{"compound": "Pt2CuAl", "space_group": "P4/mmm", "system": "In substituting for Cu, 1 in 8", "method": "DFT-r2SCAN", "near-Fermi-level density of states (DOS, window half-width ≈ 0.4 eV) [states/eV per atom]": 0.213}
{"compound": "In2PdLa", "system": "film with its surfaces parallel to the (001) planes, thickness ≈ 11 Å, Cd substituted for the outermost In", "method": "DFT-PBEsol", "remark": "doubtful", "near-Fermi-level density of states (DOS, window half-width ≈ 0.2 eV) [states/eV per atom]": 0.701}